| Compound | Symmetry | System | Functional | Remark | γ_surf [J m⁻²] |
|---|---|---|---|---|---|
| mullite-type Bi2Al4O9 | - | (010) slab | r2SCAN | - | 0.86 |
| Ba5 O6 Y1 | No. 12 | (11-1) slab | r2SCAN | - | 0.50 |
| RbTb2Ag3Te5 | Cmcm | (041) surface | r2SCAN+rVV10 | perhaps lowered by a distortion | 0.48 |
| Nd3 Te2 | No. 62 | (301) slab | r2SCAN | - | 0.76 |
| ZrIrSb | F-43m | (110) surface | r2SCAN | - | 1.76 |
| Ti5Os | Cmmm | (150) surface | r2SCAN | - | 2.25 |
| Sc3 Te1 | No. 63 | (001) slab | PBEsol | - | 1.15 |
| Au1 N40 Si29 | No. 1 | (011) slab | r2SCAN | - | 2.28 |
| As1 Cu8 | No. 63 | (110) slab | r2SCAN | - | 1.09 |
| Ni2 Tb2 Zn1 | No. 71 | (011) slab, spin polarization neglected | r2SCAN | - | 1.29 |
| Ca2Pt3Sn5 | Pnma | (101) surface | r2SCAN | - | 0.88 |
| HfVW | Imma | (101) surface | r2SCAN | - | 2.80 |